DFT results

formula; space group; case; functional; remark; result
bare Co(0001) surface; -; "reaction [C2H5O]* + Ru(EtCp)2 → EtCp* + [C2H5O]Ru(EtCp) (Ru(EtCp)2 = bis(ethylcyclopentadienyl)ruthenium) at a full inhibitor layer of ethanol (bound by EtOH → C2H5O* + ½ H2; 5.4 per nm²), 1.47 nm² periodic slab model"; r2SCAN+rVV10; "an inhibitor lifts off the surface, over an unknown barrier; an unconfirmed saddle"; "transition-state Ru–O distance (reacting atoms) 2.61 angstrom; minimum reacting Ru-C separation at the transition state among 5 2.17 angstrom; longest reacting Ru–C distance at the TS (of 5) 2.53 angstrom; transition-state C–Co distance (reacting atoms) 3.19 angstrom"
diamond-cubic Ge; Fd-3m; Sb on Ge's site, charge +1; HSE06; -; "Sb–Ge distance to the 4 nearest Ge neighbors 2.62 angstrom; k_stretch(Sb–Ge) for the 4 nearest Ge atoms 6.7 eV/Å²"
hexagonal gallium nitride; -; substitutional boron on the gallium site paired with a gallium-site vacancy, charge 0, spin 3/2, about C1 symmetry, nucleus: N with 3 Ga at 1.92 to 1.93 Å, 3.61 Å from the atom with the most spin; HSE06; -; "¹⁴N Fermi contact hyperfine constant 12.2 MHz; ¹⁴N dipolar HFCC A_dip (A∥ = A_iso + 2A_dip) 12.3 MHz; ¹⁴N quadrupole coupling constant e²qQ/h 3.92 MHz; asymmetry parameter of the electric-field-gradient (EFG) tensor 0.03; Voronoi atomic spin population ρ 0.809 electrons; s-orbital spin population in the atom's PAW sphere 0.023 electrons"
dissociation of CNH* into CN* and H* on N-terminated ε-TaN(10-11); -; -; r2SCAN+rVV10//rev-vdW-DF2; "the same calculation in rev-vdW-DF2 missed its lab check; a much lower path may exist"; activation energy from the adsorbed reactant 1.20 eV
amorphous In-Ga-Zn oxide (In:Ga:Zn = 1:1:4); -; "Zn atom (bonded to 4 O; to 3 O without the defect; 3.88 Å from the defect) at an O vacancy holding one H (charge +1; as H on metal; the missing O was bonded to 4 Zn; nearest metals Zn at 2.0 Å, Zn at 2.0 Å, Zn at 2.0 Å, Zn at 3.0 Å and Zn at 3.4 Å)"; LAK on r2SCAN geometries; "such values missed their lab check; a learned potential made the glass"; ⁶⁷Zn quadrupolar coupling constant C_Q 34.5 MHz
cluster of 5 In atoms on a WSe2 monolayer; -; most favorable lying-down configuration; r2SCAN+rVV10; -; "shortest In-In internuclear distance in the cluster 2.91 angstrom; minimum distance to surface Se atoms 2.97 angstrom; cluster net charge from Bader analysis 0.67 e; net Hirshfeld spin moment of the cluster 0.4 Bohr magnetons; E_adh, frozen free-cluster reference (positive = bound) 1.81 eV"
Si-terminated fluorite CoSi2(111) roughened by 0.5 monolayer of its own atoms on random lattice sites; -; 2 samples averaged, outermost atomic plane 0.77 Å from the next (Co) plane at cleavage, simulation cell area 147 Å²; r²SCAN; "not checked against measurements; a lower electronic state was found but not used"; "share of surface-reflected electrons that conserve k∥ 0.32; interband reflection fraction for electrons 0.56"
gaseous Rh(hfac)(CO); -; name: carbonyl(hexafluoroacetylacetonato)rhodium; PBE0-D3(BJ)//ωB97X-D3(BJ); -; electronic energy of the triplet state with respect to the singlet state 0.35 eV